First-principles data

## the hcp Ti(0001) / hcp Ru(0001) junction, listed from the bottom up, matched at 13:16 surface cells, strained by up to 1.1%, each crystal's close-packed rows turned from the last one's by 14°
DFT-r2SCAN results
remark: this method missed its lab check; an idealized interface
work of adhesion (between the lower Ti and the upper Ru): 5.00 J/m²

## the hcp Ru(0001) / MnP-type PdSi(010) junction, listed from the bottom up, matched at 16:3 surface cells, strained by up to 1.6%, each crystal's close-packed rows turned from the last one's by 9°
DFT-PBEsol results
remark: the same calculation in r2SCAN missed its lab check; an idealized interface; a lower structure may exist
work of adhesion (between the lower Ru and the upper PdSi): 3.87 J/m²

## the fcc Rh(111) / Rh2Si-terminated MnP-type RhSi(101) junction, listed from the bottom up, matched at 12:3 surface cells, strained by up to 2.4%, close-packed rows parallel
RPBE results
remark: the same calculation in r2SCAN missed its lab check; an idealized interface
work of adhesion (between the lower Rh and the upper RhSi): 2.98 J/m²

## CsCl-type NiAl(110) / 4 atomic planes of bcc W(110) / CsCl-type NiAl(110) junction, bottom/middle/top, surface cell ratio 4:6:4, ε$_{max}$ = 2.9%, in-plane rotation of close-packed rows between adjacent crystals 16° (lower interface), 16° (upper interface)
RPBE results
remark: the same calculation in r2SCAN missed its lab check; an idealized interface
work of adhesion (between the W and the upper NiAl): 3.45 J/m²

## D022 Al3Ti(112) / 4 atomic planes of hcp Ru(0001) / D022 Al3Ti(112) junction, layers given from bottom to top, coincidence supercell of 3:13:3 surface cells, strain ≤ 2.6%, close-packed directions rotated by 19° then 19° from one crystal to the next, leads in twin orientation
DFT-r2SCAN results
remark: this method missed its lab check; an idealized interface; it has moments that may be an artifact
work of adhesion (between the Ru and the upper Al3Ti): 4.10 J/m²

## coincidence interface of Rh(111) with Si-terminated 3C-SiC(111), 4:3 heterointerface supercell, azimuthal angle 30°, misfit strain of 0.7% and 0.7% accommodated in SiC
DFT-r2SCAN results
remark: this method missed its lab check; an idealized interface
work of adhesion: 4.39 J/m²

## bcc Mo(001) / Ru-terminated CsCl-type RuAl(001) junction, layers bottom-up, max. strain 2.8%, close-packed directions parallel
RPBE results
remark: the same calculation in r2SCAN missed its lab check; an idealized interface
work of adhesion (between the lower Mo and the upper RuAl): 6.20 J/m²

## the bcc Mo(110) / CsCl-type NiAl(110) junction, listed from the bottom up, matched at 15:9 surface cells, strained by up to 1.3%, each crystal's close-packed rows turned from the last one's by 23°
DFT-PBEsol results
remark: the same calculation in r2SCAN missed its lab check; an idealized interface
work of adhesion (between the lower Mo and the upper NiAl): 3.73 J/m²

## coincidence interface of B20 CoSi(001) with TiN(001), 4:9 heterointerface supercell, azimuthal angle 0°, misfit strain of -2.4% and -2.4% accommodated in TiN
DFT-PBEsol results
remark: the same calculation in r2SCAN missed its lab check; an idealized interface; the interface was relaxed in a higher electronic state; its electronic or magnetic state is unsure
work of adhesion: 1.35 J/m²

## coincidence interface of Ir(111) with TiN(001), 16:11 heterointerface supercell, azimuthal angle 4.3°, misfit strain of 3.6% and 0.3% accommodated in TiN
r2SCAN+rVV10 results
remark: the same calculation in r2SCAN missed its lab check; an idealized interface; the partner is strained, as a thick film wouldn't be; a lower structure may exist
work of adhesion: 2.81 J/m²

## molybdenum–iridium interface formed by joining the bcc Mo(110) and fcc Ir(111) surfaces, lowest-energy of 3 small configurations, bottom to top, 14:15 surface-cell matching, strain up to 1.1%, close-packed rows rotated 11° between crystals, ~25% of atoms randomly swapped between the two interface planes
RPBE results
remark: the same calculation in r2SCAN missed its lab check; the mixing is imposed, and needn't be stable
work of adhesion (between the lower Mo and the upper Ir, including the energy of unmixing): 4.77 J/m²

## MoSi$_2$–TaN–MoSi$_2$ sandwich (electrodes: C11b (110), interlayer: Ta-terminated NaCl-structure (111), 7 atomic planes), bottom/middle/top, surface cell ratio 3:7:3, ε$_{max}$ = 3.3%, in-plane rotation of close-packed rows between adjacent crystals 19° (lower interface), 19° (upper interface)
RPBE results
remark: the same calculation in r2SCAN missed its lab check; an idealized interface; a lower structure may exist
work of adhesion (between the TaN and the upper MoSi2): 4.15 J/m²